Computed values

Calculations on a Rh substitutional on C in 4H-silicon carbide (P6_3mc, hexagonal) (4H structure, k site of the C sublattice, defect charge +1, 1e20 defects per cm³, phonon-carrier scattering excluded, isotropic average) with PBEsol (partly with r2SCAN force constants) + T-matrix and Boltzmann transport (remark: the same calculation in r2SCAN missed its lab check on dopants that give free carriers; the defect's scattering is probably a little low; from a small supercell, whose images affect the defect strongly) yield a lattice thermal conductivity suppression (1 − κ_L/κ_L,0) at 300 K of 71 % and a defect contribution to the thermal resistivity at 300 K of 5.7 m K/kW.